DFT results

La6Sb2Te3S (C2/m) by r2SCAN+rVV10 -> formation energy -1.8 eV per atom
Ni15MnSb4 (P4/mmm) by DFT-r2SCAN -> formation energy -0.1 eV per atom
IrCo2Hf6 (Immm) by DFT-r2SCAN -> formation energy -0.4 eV per atom
Pd3NiZr2HfAs4 (Pm) by DFT-r2SCAN -> formation energy -0.9 eV per atom
BiTl9Te6 (I4/m) by r2SCAN+rVV10 -> formation energy -0.4 eV per atom
Co2Fe (I4/mmm) by DFT-r2SCAN -> formation energy 0.0 eV per atom
Cu3Ni (R-3m) by DFT-r2SCAN -> formation energy 0.0 eV per atom
InIrMg3 (P2_1/m) by DFT-r2SCAN -> formation energy -0.3 eV per atom
Ga3AgCa3Si2 (P-62m) by DFT-r2SCAN -> formation energy -0.5 eV per atom
MgRu2Al2 (P4/mbm) by DFT-r2SCAN -> formation energy -0.5 eV per atom
Ga2In5Au12 (C2/m) by DFT-r2SCAN -> formation energy -0.2 eV per atom
Ba2ScV3O11 (P21/c) by DFT-r2SCAN -> formation energy -3.1 eV per atom
PuAg4F10 (I4/m) by r2SCAN+U -> formation energy -2.1 eV per atom
Zn9Ni2Sc3 (Immm) by DFT-r2SCAN -> formation energy -0.3 eV per atom
Ba2Ni5Ga4 (Fmmm) by DFT-r2SCAN -> formation energy -0.3 eV per atom
NiAsS (nickel arsenide sulfide) (Pmn2_1) by DFT-r2SCAN -> formation energy -0.4 eV per atom
CoTlBr4 (P-1) by r2SCAN+U+rVV10 -> formation energy -0.6 eV per atom
SnMn2PbO6 (R3) by r2SCAN+U -> formation energy -1.8 eV per atom
IrFe2 (Cmcm) by DFT-r2SCAN -> formation energy -0.2 eV per atom
RhTi4C2Se (P-6m2) by DFT-r2SCAN -> formation energy -1.0 eV per atom
TlSbH2F8 (C2/m) by r2SCAN+rVV10 -> formation energy -2.2 eV per atom
BiHgSbS4 (C2/m) by r2SCAN+rVV10 -> formation energy -0.3 eV per atom
SnAgSb (F-43m) by r2SCAN+rVV10 -> formation energy 0.1 eV per atom
AgPt4Pd (P4/mmm) by DFT-r2SCAN -> formation energy 0.0 eV per atom
NiNbCsSe3 (P2_1/m) by r2SCAN+rVV10 -> formation energy -1.0 eV per atom
Ca3YAg4 (P4/mmm) by DFT-r2SCAN -> formation energy -0.3 eV per atom
Pb2O(CO3) (dilead oxide carbonate) (P2_12_12_1) by DFT-r2SCAN -> formation energy -1.4 eV per atom [expt.: formation enthalpy = -920.5 kJ/mol (298 K)]
Cr3SbP6O24 (P1) by r2SCAN+U -> formation energy -2.2 eV per atom
TiSiTe (P4/nmm) by r2SCAN+rVV10 -> formation energy -0.7 eV per atom
Al6AuDy2Si4 (R-3m) by DFT-r2SCAN -> formation energy -0.4 eV per atom
UScK2Se4 (P2/m) by r2SCAN+rVV10 -> formation energy -1.7 eV per atom
ZnCu3Pd (C2/m) by DFT-r2SCAN -> formation energy -0.1 eV per atom